| crystal | theory | interlayer binding energy [meV/Å²] | interlayer separation [Å] | interface dipole energy [eV] |
|---|---|---|---|---|
| GeS/MoTeS bilayer | r²SCAN+rVV10 | 19.2 | 3.20 | -0.128 |